[GGA-PBE] ZrSi4C5 [P3m1]: m_e* = 0.68 m₀
[r²SCAN] ZrCuSiAs-type LaMnAsO, at p = 4 GPa (remark: doubtful): m_e* = 3.93 m₀
[r²SCAN] Cd3Be3S5Se [P3m1]: m_e* = 0.28 m₀
[GGA-PBE] Lu2CdSe4 [Fd-3m]: m_e* = 0.13 m₀
[GGA-PBE] Ga4AlAs5 [I-4m2], on the lattice of Ga4AlP5 (remark: doubtful): m_e* = 0.30 m₀
[r²SCAN] SrSc2TiO6 [Pmc21] (remark: doubtful): m_e* = 2.64 m₀
[r²SCAN] Sr2NiMoO6 [I4/m], uniaxial strain ∥ [100]: +3% (remark: doubtful): m_e* = 1.27 m₀
[GGA-PBE] GaAl6NAs6 [Imm2]: m_e* = 0.11 m₀
[GLLB-SC] TiSiC2 [P3m1], -2.4% biaxial strain in the (0001) plane (remark: doubtful): m_e* = 0.46 m₀
[LDA] YScAlN3 [Imm2] (remark: doubtful): m_e* = 0.27 m₀
[rev-vdW-DF2] MgSnO2 [P4/nmm]: m_e* = 0.48 m₀
[GGA-PBEsol] RbLaAsCl [R3m]: m_e* = 1.01 m₀
[SCAN] K2ClBr [P4/mmm], at p = 1.5 GPa: m_e* = 0.40 m₀
[GGA-PBE] CaCO3 [Pnma], biaxial ε_∥ = -1%, (010) plane: m_e* = 1.40 m₀
[LDA] NiPtF6 [R-3], biaxial ε_∥ = +0.75%, (0001) plane (remark: doubtful): m_e* = 6.63 m₀
[GGA-PBE] Pb4Zn2SeTe5 [Pm], uniaxial strain ∥ [100]: +1% (remark: doubtful): m_e* = 0.33 m₀
[r²SCAN] marcasite-type RuP2 [Pnnm], +2% uniaxial strain along [100]: m_e* = 0.62 m₀
[GGA-PBE] HfZrSi2O8 [I-4m2], uniaxial strain ∥ [100]: -1.2% (remark: doubtful): m_e* = 2.00 m₀
[rVV10] ZnSn3O4 [P4mm], at p = 3 GPa: m_e* = 0.51 m₀
[GGA-PBEsol] BaCdW2O8 [I-4]: m_e* = 0.82 m₀
[PBE+D3] MgHgSeTe [R3m]: m_e* = 0.07 m₀
[GGA-PBEsol] CaPbHf2O6 [Amm2]: m_e* = 0.75 m₀
[GGA-PBE] Ga2Al2SnO8 [C2/m]: m_e* = 0.31 m₀
[GGA-PBE] PbAl2TiO6 [I-42m]: m_e* = 1.44 m₀